When the product complex of the gas-phase ligand exchange Sb(N(CH3)2)3 + SiH2Cl2 → Sb(N(CH3)2)2Cl + SiH2ClN(CH3)2 (singlet) is calculated with PW6B95-D3(BJ)//ωB97X-D3(BJ) (remark: not checked against measurements), the H(298 K) − ΣH(free reactants, 298 K) is -89.1 kJ mol⁻¹.
We ran r2SCAN-D4//ωB97X-D3(BJ) on the product complex of the gas-phase ligand exchange SiF3CH3 + Al(CH3)3 → SiF2(CH3)2 + Al(CH3)2F (singlet) (remark: not checked against measurements) and found that its H(298 K) − ΣH(free reactants, 298 K) is -111.3 kJ mol⁻¹.
When the product complex of the gas-phase reaction MoO2Br2 + Si(NH2)3 → MoOBr2 + Si(O)(NH2)3 (doublet; second reactant: a molecular model of a K centre, which is a threefold Si with an unpaired electron; surface modeled: silicon nitride) is calculated with r2SCAN-D4//ωB97X-D3(BJ) (remark: not checked against measurements), the H(298 K) − ΣH(free reactants, 298 K) is -325.0 kJ mol⁻¹.
When the reactant complex of the gas-phase abstraction Ti(CH3)2Cp2 + CH3 → Ti(CH2)(CH3)Cp2 + CH4 (total electron spin 1/2) is calculated with PW6B95-D3(BJ)//ωB97X-D3(BJ) (remark: not checked against measurements), the H(298 K) − ΣH(free reactants, 298 K) is -6.5 kJ mol⁻¹.
We ran PBE0-D3(BJ)//ωB97X-D3(BJ) on the reactant complex of the gas-phase addition Mo((CH3)3CN)2(N(CH3)2)2 + BH3 → MoH(BH2NC(CH3)3)((CH3)3CN)(N(CH3)2)2 (calculated as a singlet) (remark: not checked against measurements) and found that its H(298 K) − ΣH(free reactants, 298 K) is -175.8 kJ mol⁻¹.
We ran ωB97M-V//ωB97X-D3(BJ) on the product complex of the gas-phase abstraction Cu(acac)2 + O → Cu(CH3C(O)CHC(CH2)O)(acac) + OH (quartet; acac: acetylacetonate) (remark: not checked against measurements) and found that its H(298 K) − ΣH(free reactants, 298 K) is -68.6 kJ mol⁻¹.
We ran PW6B95-D3(BJ)//ωB97X-D3(BJ) on an intermediate of the gas-phase ligand exchange W((CH3)3CN)2(N(CH3)2)2 + AlH3 → WH((CH3)3CN)2(N(CH3)2) + AlH2(N(CH3)2) (spin singlet, original and newly formed bonds coexisting) (remark: not checked against measurements) and found that its H(298 K) − ΣH(free reactants, 298 K) is -139.3 kJ mol⁻¹.
When the reactant complex of the gas-phase reaction Mo(cyclo[CH2CHCHCHCHCHCH])(CO)2 + Si(OH)3(Si(OH)3) → Mo(cyclo[CH2CHCHCHCHCHCH])(Si(OH)3)2(CO)2 (singlet; second reactant: a molecular model of an oxygen vacancy, which is an Si-Si bond; surface modeled: silica) is calculated with ωB97M-V//ωB97X-D3(BJ) (remark: not checked against measurements), the H(298 K) − ΣH(free reactants, 298 K) is -109.0 kJ mol⁻¹.
We ran ωB97M-V//ωB97X-D3(BJ) on the reactant complex (RC) for the ligand-exchange reaction RuF₅ + Al(CH₃)₂Cl → RuClF₄ + Al(CH₃)₂F in the gas phase (spin quartet) (remark: not checked against measurements) and found that its H(298 K) − ΣH(free reactants, 298 K) is -169.0 kJ mol⁻¹.
We ran PW6B95-D3(BJ)//ωB97X-D3(BJ) on the product complex of the gas-phase protolysis Ta(N(CH3)2)5 + CH3CH(CH3)OH → Ta(CH3CH(CH3)O)(N(CH3)2)4 + HN(CH3)2 (calculated as a singlet) (remark: not checked against measurements) and found that its H(298 K) − ΣH(free reactants, 298 K) is -115.6 kJ mol⁻¹.
When the reactant complex of the gas-phase protolysis ScBr3 + CH3CH(CH3)OH → Sc(CH3CH(CH3)O)Br2 + HBr (singlet) is calculated with ωB97M-V//ωB97X-D3(BJ) (remark: not checked against measurements), the H(298 K) − ΣH(free reactants, 298 K) is -155.2 kJ mol⁻¹.
We ran PBE0-D3(BJ)//ωB97X-D3(BJ) on the product complex of the gas-phase protolysis Ni(CH2CHCH2)Cp + CH3CH2OH → Ni(CH2CHCH2)(CH3CH2O) + CpH (calculated as a singlet) (remark: not checked against measurements) and found that its H(298 K) − ΣH(free reactants, 298 K) is 61.0 kJ mol⁻¹.
We ran ωB97M-V//ωB97X-D3(BJ) on the product complex of the gas-phase abstraction Ti(CH3CH(CH3)O)4 + OH → Ti(CH3CH(CH3)O)3(CH3C(CH3)O) + H2O (doublet) (remark: not checked against measurements) and found that its H(298 K) − ΣH(free reactants, 298 K) is -141.1 kJ mol⁻¹.
When the reactant complex (RC) for the ligand-exchange reaction GaF₃ + SiCl(CH₃)₃ → GaClF₂ + SiF(CH₃)₃ in the gas phase (calculated as a singlet) is calculated with PBE0-D3(BJ)//ωB97X-D3(BJ) (remark: not checked against measurements), the H(298 K) − ΣH(free reactants, 298 K) is -80.2 kJ mol⁻¹.
When an intermediate in the gas-phase ligand metathesis Al(C₂H₅)₂F + Zn(C₂H₅)₂ → Al(C₂H₅)₃ + Zn(C₂H₅)F (on the singlet surface but off the reaction path, with the old bonds as well as the new) is calculated with PW6B95-D3(BJ)//ωB97X-D3(BJ) (remark: not checked against measurements), the H(298 K) − ΣH(free reactants, 298 K) is -69.8 kJ mol⁻¹.
We ran ωB97M-V//ωB97X-D3(BJ) on the reactant complex of the gas-phase ligand exchange TaH3Cp2 + AlH3 → TaH4Cp + AlH2Cp (singlet) (remark: not checked against measurements) and found that its H(298 K) − ΣH(free reactants, 298 K) is -89.5 kJ mol⁻¹.
We ran ωB97M-V//ωB97X-D3(BJ) on the reactant complex of the gas-phase abstraction TaH3Cp2 + CH3 → TaH2Cp2 + CH4 (total electron spin 1/2) (remark: not checked against measurements; strong spin-orbit coupling is left out) and found that its H(298 K) − ΣH(free reactants, 298 K) is -6.3 kJ mol⁻¹.
We ran r2SCAN-D4//ωB97X-D3(BJ) on the product complex for the gas-phase ligand-exchange reaction Pt(CH₂CHCH₂)₂ + Si₂H₆ → PtH(CH₂CHCH₂) + CH₂CHCH₂SiH₂SiH₃ (calculated as a singlet) (remark: not checked against measurements) and found that its H(298 K) − ΣH(free reactants, 298 K) is -94.7 kJ mol⁻¹.
When the product complex of the gas-phase ligand exchange Ta(N(CH3)2)5 + Si2H6 → TaH(N(CH3)2)4 + CH3N(CH3)SiH2SiH3 (calculated as a singlet) is calculated with PW6B95-D3(BJ)//ωB97X-D3(BJ) (remark: not checked against measurements), the H(298 K) − ΣH(free reactants, 298 K) is -12.0 kJ mol⁻¹.
We ran PBE0-D3(BJ)//ωB97X-D3(BJ) on the pre-reaction complex of the gas-phase protolysis InCl₃ + CH₃C(O)OH → In(CH₃C(O)O)Cl₂ + HCl (calculated as a singlet) (remark: not checked against measurements) and found that its H(298 K) − ΣH(free reactants, 298 K) is -107.1 kJ mol⁻¹.
We ran PBE0-D3(BJ)//ωB97X-D3(BJ) on an intermediate of the gas-phase ligand exchange VOCl3 + Al(C2H5)3 → VO(C2H5)Cl2 + Al(C2H5)2Cl (singlet, whose only reacting bonds are the old V-Cl and the new V-C) (remark: not checked against measurements) and found that its H(298 K) − ΣH(free reactants, 298 K) is -52.0 kJ mol⁻¹.
We ran r2SCAN-D4//ωB97X-D3(BJ) on the reactant complex of the gas-phase protolysis Mo(CH3O)Cl4 + CH3OH → Mo(CH3O)2Cl3 + HCl (doublet) (remark: not checked against measurements) and found that its H(298 K) − ΣH(free reactants, 298 K) is -79.7 kJ mol⁻¹.
When the gas-phase adduct of Nb(NH₂)₃Cl₂ with NH₃ preceding protonolysis to Nb(NH₂)₄Cl and HCl (calculated as a singlet) is calculated with r2SCAN-D4//ωB97X-D3(BJ) (remark: not checked against measurements), the H(298 K) − ΣH(free reactants, 298 K) is -79.1 kJ mol⁻¹.
When the reactant complex of the gas-phase oxidative addition Ir(Me-amd)(CO) + SiH2Cl2 → Ir(Me-amd)(SiH2Cl)Cl(CO) (singlet; Me-amd: N,N'-dimethylacetamidinate) is calculated with ωB97M-V//ωB97X-D3(BJ) (remark: not checked against measurements), the H(298 K) − ΣH(free reactants, 298 K) is -23.3 kJ mol⁻¹.